pair of bare W(110) and, as its reference, amorphous SiO2 with 4.1 OH/nm², initial uptake of (cyclopentadienyl)tris(dimethylamido)hafnium after the inhibitor (dimethylamino)trimethylsilane (100 Pa; a full layer wherever it stays), 10 Pa precursor partial pressure
functional: transition-state theory on rev-vdW-DF2//r²SCAN+rVV10 (no better than guessing on published processes)
remark: this method missed its lab check on sticking probabilities; first steps on ideal surfaces, not a film's selectivity; one patch of a glass that a learned potential made; the slab has a lower form; this approach missed its lab check on selectivity; uptake on SiO2 is rough; uptake on W(110) is rough
log10 of the uptake rate on W(110) over that on SiO2 (150 °C): 15.4
log10 of the uptake rate on W(110) over that on SiO2 (250 °C): 12.0